Simulation summary

Compound  Symmetry  System  Theory  Remark  Result
In7GaSe5S3  P3m1  at 4.5 GPa  r²SCAN+D3(BJ)  -  mean atomic volume 24.9 A^3/atom
Ga1 Pd5 Sn1  P4/mmm  -  PET-OMAD-S (machine-learned potential)  -  E_f -0.53 eV atom⁻¹
Ge2 Mn1 Ni1 Sr1  I4̄m2  -  MACE-MPA-0 (machine-learned potential)  -  mean atomic volume 18.7 A^3/atom
Cd1 O4 Sc2  P4̄2m  -  HSE06  -  calculated band gap 4.20 eV
Se4 V3  P1̄  +2.25% uniaxial strain along [100]  HSE06  doubtful  calculated band gap 0.00 eV
HgB2C8N8  P-3m1  on the lattice of ZnB2C8N8  DD-r²SCANH  -  calculated band gap 8.25 eV
Au2 Cu1 Sn4  R3̄m  -  PET-OMAD-S (machine-learned potential)  -  C44 19.25 GPa; ν_VRH 0.384; vL (polycrystal) 3.203 km s⁻¹; S-wave velocity of the polycrystalline material 1.391 km s⁻¹; Debye temperature from elastic constants 166.4 K
Ga7 In1 S1 Se7  P3m1  at 6 GPa  PET-OMat-S+D3(BJ) (machine-learned potential)  -  mean atomic volume 21.7 A^3/atom